First-principles data

formula, system, method, remark, result
"GaN(0001), with OH on three in four of the top Ga atoms and H2O on the rest", surface O atom (bonded to 2 H and Ga; donating 2 H bonds to O; level with the surface's top heavy atom; one of 3 alike), PBEsol ΔSCF on r²SCAN+rVV10 geometries, "its lab check passed, but had no case like this; the slab has an unscreened polarization field; the surface is metastable, as it has a lower form", O 1s core-electron binding energy (CEBE) relative to vacuum after calibration to a single measured line 538.10 eV
bare (110) face of GaAs, "O atom (bonded to 3 Ga of the surface) of reacted O3 (split into O2 (on As and Ga) and O (on Ga)), 0.74 nm⁻² coverage", HSE06 ΔSCF on r²SCAN+rVV10 geometries, "its lab check passed, but had no case like this; other products may be lower", "O 1s core ionization energy (relative to the vacuum level of the surface with no adsorbate, calibrated using one experimental peak) 535.40 eV"